* individual Os atom on the (100) surface of Ir: RPBE (remark: the same calculation in r2SCAN+rVV10 missed its lab check on metal adatoms) adsorption energy relative to the free atom (negative = bound) -6.268 eV
* single-atom Nb on monolayer h-BN: HSE06+D3(BJ)//r2SCAN+rVV10 (remark: the same calculation in r2SCAN+rVV10 missed its lab check on metal adatoms) adsorption energy relative to the free atom (negative = bound) -0.907 eV
* individual Ag atom on the (0001) surface of Re: r2SCAN+rVV10 (remark: this method missed its lab check on metal adatoms) adsorption energy relative to the free atom (negative = bound) -3.061 eV
* single Co adatom on the Ta(110) surface whose outermost layer is one-quarter Zr: RPBE (remark: the same calculation in r2SCAN+rVV10 missed its lab check on metal adatoms; functionals disagree on its spin; the added element's arrangement is assumed) adsorption energy relative to the free atom (negative = bound) -4.507 eV
* a single Pt adatom on monolayer MoTe2: PBEsol (remark: the same calculation in r2SCAN+rVV10 missed its lab check on metal adatoms) adsorption energy relative to the free atom (negative = bound) -3.998 eV
* a single B adatom on bare RuAl(110): r2SCAN+rVV10 (remark: not checked against measurements; the slab's magnetism may be an artefact) adsorption energy relative to the free atom (negative = bound) -6.586 eV
* Mo/Cu(2 ML)/Pt(111) (single adatom, pseudomorphic film): RPBE (remark: the same calculation in r2SCAN+rVV10 missed its lab check on metal adatoms; the adatom is metastable, as it's lower once it enters or rearranges the surface; it's partly embedded in the top layer; functionals disagree on its spin; the added element's arrangement is assumed) adsorption energy relative to the free atom (negative = bound) -2.303 eV
* a single Co adatom on Cu(111) with Pb in a quarter of its top layer: RPBE (remark: the same calculation in r2SCAN+rVV10 missed its lab check on metal adatoms; the added element's arrangement is assumed) adsorption energy relative to the free atom (negative = bound) -2.592 eV
* individual Ni atom on the (211) surface of Mo: RPBE (remark: the same calculation in r2SCAN+rVV10 missed its lab check on metal adatoms) adsorption energy relative to the free atom (negative = bound) -4.385 eV
* a single Mo adatom on Au(111) under 3% of biaxial tension: r2SCAN+rVV10 (remark: this method missed its lab check on metal adatoms; the adatom is metastable, as it's lower once it enters or rearranges the surface; functionals disagree on its spin) adsorption energy relative to the free atom (negative = bound) -2.687 eV
* individual Zr atom on the (211) surface of W: r2SCAN+rVV10 (remark: this method missed its lab check on metal adatoms; the program warned about an electronic state; the slab's magnetism may be an artefact) adsorption energy relative to the free atom (negative = bound) -6.960 eV
* a single Pd adatom on Ru(10-10): r2SCAN+rVV10 (remark: this method missed its lab check on metal adatoms; the slab's magnetism may be an artefact) adsorption energy relative to the free atom (negative = bound) -4.666 eV
* single In adatom on 4H-SiC(0001), with one H on each top Si atom: r2SCAN+rVV10 (remark: this method missed its lab check on metal adatoms; may depend on the cell and k-mesh) adsorption energy relative to the free atom (negative = bound) -0.355 eV
* a single Pt adatom on monolayer 1T-PtS2: rev-vdW-DF2 (remark: the same calculation in r2SCAN+rVV10 missed its lab check on metal adatoms) adsorption energy relative to the free atom (negative = bound) -3.279 eV
* one W atom adsorbed on the Al(111) slab with an applied equibiaxial tensile strain of 1.5%: r2SCAN+rVV10 (remark: this method missed its lab check on metal adatoms) adsorption energy relative to the free atom (negative = bound) -3.800 eV
* a single Ta adatom on Ni(100): r2SCAN+rVV10 (remark: this method missed its lab check on metal adatoms) adsorption energy relative to the free atom (negative = bound) -7.228 eV